First-principles data

When a Si–O defect pair (Si_{C}–O_{i}) in 4H-silicon carbide (P63mc, No. 186) (C(k) site, total magnetization 1 μ_B (q = +1) and 0 μ_B (q = 0)) is calculated with DD-r2SCAN (remark: one charge is never the lowest (negative U); from an extrapolated curve; such barriers missed their lab check, and real ones can be far lower), the classical capture barrier from the configuration-coordinate curves (hole capture at charge 0) is 0.22 eV. When a surface O atom (bonded to 2 Hf, and to Si of the adsorbate; 0.1 Å above the adsorbate-free surface's top heavy atom) beside reacted SiMeCl3 (split into CH3Cl2Si (on Hf and O) and Cl (on Hf)) on bare monoclinic HfO2(-111) (coverage 0.76 per nm²) is calculated with r2SCAN+rVV10 (remark: other products may be lower), the shortest bond length O-Hf is 2.18 Å, the longest bond length O-Hf is 2.26 Å and the bond length O-Si (to the adsorbate) is 1.61 Å.